Computed values

- rhombohedral Li$_3$MoF$_6$ in R3, no. 146: derived from harmonic phonons (r²SCAN+U, with PBEsol+U's Born charges) volumetric specific heat at 298 K from r2SCAN+U harmonic phonons 3.25 MJ/(m³·K)
- O2-LiCoO2 in P63mc: r²SCAN+U volumetric specific heat at 298 K from r2SCAN+U harmonic phonons 3.57 MJ/(m³·K)
- ScWO4 in Cmmm: derived from harmonic phonons (r²SCAN+U, with PBEsol+U's Born charges) volumetric specific heat at 298 K from r2SCAN+U harmonic phonons 2.65 MJ/(m³·K)
- orthorhombic Ni$_3$MnO$_4$ in Cmmm, no. 65: derived from harmonic phonons (r²SCAN+U, with PBE+U's Born charges) volumetric specific heat at 298 K from r2SCAN+U harmonic phonons 3.55 MJ/(m³·K)
- orthorhombic ScTiO$_3$ in Pnma, no. 62: r²SCAN+U volumetric specific heat at 298 K from r2SCAN+U harmonic phonons 2.98 MJ/(m³·K)
- trigonal Li$_2$MnF$_6$ in P321, no. 150: derived from harmonic phonons (r²SCAN+U, with PBEsol+U's Born charges) volumetric specific heat at 298 K from r2SCAN+U harmonic phonons 3.21 MJ/(m³·K)
- monoclinic Co$_2$V$_2$O$_7$ in P2$_1$/c, no. 14: derived from harmonic phonons (r²SCAN+U, with PBEsol+U's Born charges) volumetric specific heat at 298 K from r2SCAN+U harmonic phonons 2.61 MJ/(m³·K)
- GaCrF6 in R-3: derived from harmonic phonons (r²SCAN+U, with PBE+U's Born charges) volumetric specific heat at 298 K from r2SCAN+U harmonic phonons 2.85 MJ/(m³·K)
- tetragonal MgVO$_2$ in P4/mmm, no. 123: derived from harmonic phonons (r²SCAN+U, with PBE+U's Born charges) volumetric specific heat at 298 K from r2SCAN+U harmonic phonons 3.26 MJ/(m³·K)
- monoclinic Li$_2$VO$_3$ in C2/m, no. 12: derived from harmonic phonons (r²SCAN+U, with PBEsol+U's Born charges) volumetric specific heat at 298 K from r2SCAN+U harmonic phonons 3.55 MJ/(m³·K)
- monoclinic Li$_2$CoO$_3$ in C2/m, no. 12: derived from harmonic phonons (r²SCAN+U, with PBEsol+U's Born charges) volumetric specific heat at 298 K from r2SCAN+U harmonic phonons 3.69 MJ/(m³·K)
- rhombohedral NiF$_3$ in R$\bar{3}$, no. 148: derived from harmonic phonons (r²SCAN+U, with PBEsol+U's Born charges) volumetric specific heat at 298 K from r2SCAN+U harmonic phonons 3.05 MJ/(m³·K)